Computed values

r2SCAN on HSE06 geometries gives Hf on Al's site next to interstitial O in alpha-Al2O3 [R-3c] (charge +2, spin 1/2, about C1 symmetry, nucleus: O with 4 Al at 1.87 to 2.03 Å, 3.55 Å from the atom with the most spin) (remark: in a test radical the isotropic part was over 25% off the all-electron value) an a$_{iso}$(¹⁷O) of -5.13 MHz and an anisotropic ¹⁷O hyperfine coupling constant b (A∥ = a + 2b) of -3.59 MHz.

r2SCAN on HSE06 geometries gives Sr on Zr's site next to Ta on Zr's site in monoclinic ZrO2 [P21/c] (charge -2, spin 1/2, about C1 symmetry, nucleus: O with 1 Ta at 1.95 Å, 1 Zr at 1.98 Å and 1 Sr at 2.29 Å, 1.95 Å from the atom with the most spin) (remark: in a test radical the isotropic part was over 25% off the all-electron value) an a$_{iso}$(¹⁷O) of 0.72 MHz and an anisotropic ¹⁷O hyperfine coupling constant b (A∥ = a + 2b) of -1.51 MHz.

hybrid DFT (HSE06) predicts that Si on Hf's site next to interstitial O in HfO2 [Pca21] (charge -1, spin 1/2, about C1 symmetry, nucleus: O with 3 Hf at 2.03 to 2.14 Å, 4.55 Å from the atom with the most spin) (remark: this charge is never the stable one; the electron may be partly the host's own) has an a$_{iso}$(¹⁷O) of -4.43 MHz, an anisotropic ¹⁷O hyperfine coupling constant b (A∥ = a + 2b) of -3.05 MHz, a ¹⁷O quadrupole coupling constant of 1.84 MHz, a quadrupolar asymmetry parameter η$_{Q}$ of 0.53, a site spin magnetisation (Voronoi-cell integration) of 0.016 electrons and a PAW-sphere s spin population of the atom of 0.001 electrons.

hybrid DFT (HSE06) predicts that a Co substitutional on Hf in ordered Hf$_{0.5}$Zr$_{0.5}$O$_{2}$ [Pc] (polar orthorhombic phase, Hf and Zr in alternate (001) planes, charge -3, spin 1, about C1 symmetry, nucleus: O with 1 Zr at 2.01 Å, 1 Hf at 2.04 Å and 1 Co at 2.07 Å, 2.07 Å from the atom with the most spin) has an a$_{iso}$(¹⁷O) of -11.5 MHz, an anisotropic ¹⁷O hyperfine coupling constant b (A∥ = a + 2b) of -1.52 MHz, a ¹⁷O quadrupole coupling constant of -1.66 MHz, a quadrupolar asymmetry parameter η$_{Q}$ of 0.71, a site spin magnetisation (Voronoi-cell integration) of 0.009 electrons and a PAW-sphere s spin population of the atom of 0.002 electrons.

DD-PBE0 on HSE06 geometries predicts that Fe on Ga's site next to Mg on Ga's site in beta-Ga2O3 [C2/m] (charge 0, spin 2, on the Ga site with 6 O at a mean 2.00 Å and the Ga site with 6 O at a mean 2.00 Å, about C1 symmetry, nucleus: O with 2 Ga at 1.87 to 1.99 Å and 1 Fe at 1.89 Å, 1.89 Å from the atom with the most spin) has an a$_{iso}$(¹⁷O) of -8.60 MHz, an anisotropic ¹⁷O hyperfine coupling constant b (A∥ = a + 2b) of -2.40 MHz, a ¹⁷O quadrupole coupling constant of 5.59 MHz and a site spin magnetisation (Voronoi-cell integration) of 0.036 electrons.

hybrid DFT (HSE06) gives a Fe substitutional on Mg in magnesium oxide (charge -1, spin 3/2, about D2h symmetry, nucleus: O with 5 Mg at 2.01 to 2.09 Å and 1 Fe at 2.22 Å, 2.22 Å from the atom with the most spin, mean of 2 alike) an a$_{iso}$(¹⁷O) of -10.3 MHz, an anisotropic ¹⁷O hyperfine coupling constant b (A∥ = a + 2b) of -1.39 MHz, a ¹⁷O quadrupole coupling constant of 0.41 MHz, a quadrupolar asymmetry parameter η$_{Q}$ of 0.25, a site spin magnetisation (Voronoi-cell integration) of 0.029 electrons and a PAW-sphere s spin population of the atom of 0.003 electrons.